| Formula | Symmetry | Theory | Result |
|---|---|---|---|
| BrO4Y3 | Cmcm | r2SCAN | mean Bader atomic volume of yttrium 13.4 Å^3; mean Bader atomic volume of oxygen 15.8 Å^3; mean Bader atomic volume of bromine 34.9 Å^3 |
| Mn2Al13 | P-1 | r2SCAN | mean Bader atomic volume of manganese 22.2 Å^3; mean Bader atomic volume of aluminum 14.6 Å^3 |
| MgVO(AsO4) | P212121 | r2SCAN | mean Bader atomic volume of magnesium 5.6 Å^3; mean Bader atomic volume of vanadium 8.2 Å^3; mean Bader atomic volume of arsenic 7.6 Å^3; mean Bader atomic volume of oxygen 16.0 Å^3 |
| AuBa2Ga4Pd3 | P-4m2 | r2SCAN | mean Bader atomic volume of barium 25.1 Å^3; mean Bader atomic volume of palladium 23.7 Å^3; mean Bader atomic volume of gold 24.9 Å^3; mean Bader atomic volume of gallium 17.7 Å^3 |
| InSc2 | P63/mmc | r2SCAN | mean Bader atomic volume of scandium 14.5 Å^3; mean Bader atomic volume of indium 40.0 Å^3 |
| B2BaO6Rh | R-3 | r2SCAN | mean Bader atomic volume of barium 24.3 Å^3; mean Bader atomic volume of rhodium 10.8 Å^3; mean Bader atomic volume of boron 1.7 Å^3; mean Bader atomic volume of oxygen 14.2 Å^3 |
| Mg3Sn5 | Cmmm | r2SCAN | mean Bader atomic volume of magnesium 7.9 Å^3; mean Bader atomic volume of tin 34.6 Å^3 |
| CuIrRhS4 | Imma | r2SCAN | mean Bader atomic volume of copper 14.1 Å^3; mean Bader atomic volume of rhodium 13.7 Å^3; mean Bader atomic volume of iridium 15.1 Å^3; mean Bader atomic volume of sulfur 18.9 Å^3 |
| Ag3VO4 | Pmn21 | r2SCAN | mean Bader atomic volume of silver 18.6 Å^3; mean Bader atomic volume of vanadium 7.4 Å^3; mean Bader atomic volume of oxygen 13.6 Å^3 |
| Ir3Se4Te2 | C2/m | r2SCAN | mean Bader atomic volume of iridium 18.6 Å^3; mean Bader atomic volume of tellurium 24.0 Å^3; mean Bader atomic volume of selenium 22.2 Å^3 |
| CaGa3Y | Cmcm | r2SCAN | mean Bader atomic volume of calcium 14.9 Å^3; mean Bader atomic volume of yttrium 18.3 Å^3; mean Bader atomic volume of gallium 27.7 Å^3 |
| Ni3Pt | I4/mmm | r2SCAN | mean Bader atomic volume of nickel 10.3 Å^3; mean Bader atomic volume of platinum 16.7 Å^3 |